Computed values

crystal, functional, trap depth of the first electron [eV], ionic relaxation energy for the first excess electron [eV]
fourfold vacancy beside Y in HfO2 at Δμ(O) = −4.15 eV, "VASP (PBEsol, Makov-Payne)", 1.66, 1.04